Calculated properties

| Compound | Space group | Functional | Effective density of states at the valence band edge at 300 K [cm^-3] | Energy separation to the next valence band of the same spin [eV] | Magnitude of the VBM offset between spin channels [eV] |
|---|---|---|---|---|---|
| Cl₆CuInK | C2 | r2SCAN+rVV10 | 5e+20 | 0.55 | 0.18 |
| TlCuUS3 | Cmcm | r2SCAN | 8.4e+20 | 0.00 | 0.68 |
| Rb2NaAmBr6 | Fm-3m | r2SCAN+rVV10 | 5.4e+20 | 0.00 | 0.99 |
| CaMnFeF6 | P42nm | r2SCAN+U | 7.2e+20 | 0.00 | 2.05 |